Compound, Space group, experimental value, Method, Result
Pb2GeTeSe2, "P3m1, No. 156", -, r²SCAN+rVV10, formation energy -0.43 eV/atom
Cs2RbAlF6, "Fm-3m, No. 225", -, r2SCAN meta-GGA, magnetic moment 0.00 μB/atom
ThPtBe, P4/nmm, -, r2SCAN meta-GGA, calculated band gap 0.00 eV
LiIn2SbO6, "Pmn21, No. 31", -, DD-r²SCANH with spin-orbit coupling, excess of the least direct gap over the band gap by DD-r2SCANH 0.06 eV
La3Th, "Pmmm, No. 47", -, r2SCAN meta-GGA, density 7.60 g/cm³; energy above competing phases 17 meV/atom; cohesive energy 4.42 eV/atom; states at Fermi level 1.13 per eV per atom
ThPa3Co4Sn4, "P-43m, No. 215", -, "r²SCAN, harmonic", "lowest optical phonon at Γ (negative if imaginary) by r2SCAN 32 cm⁻¹; highest phonon at Γ without the LO shift by r2SCAN 208 cm⁻¹; lowest phonon among the waves that double the cell (negative if imaginary) by r2SCAN 31 cm⁻¹; most imaginary phonon (negative, or 0 if there is none) by r2SCAN 0 cm⁻¹; top of the phonon spectrum by r2SCAN 208 cm⁻¹; mean phonon frequency by r2SCAN 121 cm⁻¹"
LiMnCuGe2, "P4/nmm, No. 129", -, r2SCAN meta-GGA, formation energy -0.10 eV/atom
Tl6O2Se, "P31m, No. 157", -, r²SCAN+rVV10, magnetic moment 0.00 μB/atom
BiO(IO3), "P21, No. 4", "BiO(IO3) (Pca21): optical gap = 3.2 eV (powder, indirect, hydrothermal 24 h, 30 nm crystallites, diffuse reflectance Tauc plot)", HSE06 hybrid DFT, calculated band gap 4.25 eV
K3H, "P-3m1, No. 164", -, DFT (PBEsol), resistivity at 300 K 18.9 μΩ cm
BaICl, "Pnma, No. 62", -, r2SCAN meta-GGA, electronic permittivity 3.71
RbAlSi2O6, P21, -, r2SCAN meta-GGA, magnetic moment 0.00 μB/atom
Sn3(BO3)2, "R-3c, No. 167", -, "r²SCAN+rVV10, averaged at 300 K", mean hole mass 3.21 mₑ
Cr2SeCl2, "P-3m1, No. 164", -, r²SCAN+rVV10, formation energy -1.14 eV/atom
RaNbO3, Pm-3m, -, "phonons alone in r²SCAN, at 300 K", mean free path of electrons at 300 K in r2SCAN 13.7 nm
BaS3, "P-421m, No. 113", "density = 3.94 g/cm³ (single crystal, X-ray density, X-ray diffraction)", r2SCAN meta-GGA, density 3.85 g/cm³; energy above competing phases -28 meV/atom; cohesive energy 4.01 eV/atom
Ba3GeTeF5, "P-3m1, No. 164", -, r²SCAN+rVV10, density 5.05 g/cm³; energy above competing phases 90 meV/atom; cohesive energy 5.07 eV/atom; states at Fermi level 0.05 per eV per atom
Li5In2Al2, "P-3m1, No. 164", -, r2SCAN meta-GGA, formation energy -0.30 eV/atom
Rb2TaO3(OH), "Cm, No. 8", -, r2SCAN meta-GGA, formation energy -2.30 eV/atom
RuAsP, "P2/m, No. 10", "RuAsP (loellingite, Pnnm): density = 7.41 g/cm³ (298 K)", r2SCAN meta-GGA, density 7.29 g/cm³; energy above competing phases 40 meV/atom; cohesive energy 4.71 eV/atom
Li2MgI4, "I-42m, No. 121", -, r²SCAN+rVV10, static dielectric constant 4.8
TlAuSe, "Cmcm, No. 63", -, r2SCAN meta-GGA, electronic permittivity 9.98
RbLaPdO3, "C2/m, No. 12", -, r2SCAN meta-GGA, "holes' distance to the next band at their edge 0.17 eV; electrons' least distance to the next band, among the states near their edge 0.11 eV; holes' least distance to the next band, among the states near their edge 0.10 eV"
Hg3Tl7, "P63mc, No. 186", -, "r²SCAN, from the Fermi surface", mean plasma frequency 3.35 eV
LaLu5Ru2Rh2, Cm, -, r2SCAN meta-GGA, calculated band gap 0.00 eV
Na2Sr2Ti4VSi2O16(PO4), "P1, No. 1", -, G0W0@r²SCAN, least direct gap by G0W0 from r2SCAN 5.13 eV; excess of the least direct gap over the band gap by G0W0 from r2SCAN 0.08 eV
CaCu2, Imma, -, r2SCAN meta-GGA, volume 18.2 Å³/atom
BaIn2Te4, "Cccm, No. 66", -, "r²SCAN, of the electrons alone, at long wavelengths", birefringence 0.428; refractive index 2.734
Cu2InGaO4, R-3m, -, r2SCAN meta-GGA, formation energy -1.36 eV/atom
MgPt2Si, "P21, No. 4", -, r2SCAN meta-GGA, volume 15.3 Å³/atom
K2AgSbS3, "P213, No. 198", -, r2SCAN meta-GGA, "hole mass in the heaviest direction 10.22 mₑ; holes' distance to the next band at their edge 0.03 eV; electrons' least distance to the next band, among the states near their edge 0.00 eV; holes' least distance to the next band, among the states near their edge 0.00 eV; distance from the electrons' edge to the other spin's 0.00 eV; distance from the holes' edge to the other spin's 0.00 eV"
Li2PbSn2, "I4mm, No. 107", -, r2SCAN meta-GGA, density 6.69 g/cm³; cohesive energy 2.69 eV/atom; states at Fermi level 0.38 per eV per atom